Calculated properties

Formula; Space group; Case; Method; Result
B20 ruthenium monosilicide; -; Cu interstitial defect (Cu_i); DD-RSH-CAM; "distance from the Cu atom to its nearest neighbour, Si (charge +1) 2.08 Å; distance from the Cu atom to its nearest neighbour, Si (charge 0) 2.08 Å"
tetragonal GeSi3; No. 115; Cu-for-Ge substitution (Cu_Ge), chemically ordered alloy; DD-RSH-CAM; "distance from the Cu atom to its nearest neighbour, Si (charge 0) 2.32 Å; displacement of the Cu atom from the lattice site (charge 0) 0.01 Å; distance from the Cu atom to its nearest neighbour, Si (charge -1) 2.28 Å; displacement of the Cu atom from the lattice site (charge -1) 0.07 Å; distance from the Cu atom to its nearest neighbour, Si (charge -2) 2.27 Å; displacement of the Cu atom from the lattice site (charge -2) 0.04 Å"